First-principles data

CrSeI (space group P21/m, no. 11)
functional: LDA
calculated maximum bandgap in the neighbourhood of the Fermi energy: 0.450 eV
calculated highest occupied to lowest unoccupied eigenvalue gap: 0.450 eV

LiLuNiSn (space group F-43m), neutral O interstitial, 32-atom cell, from the pure elements
functional: WC
remark: doubtful: it includes the strain energy of another functional's geometry
E_f: -2.48 eV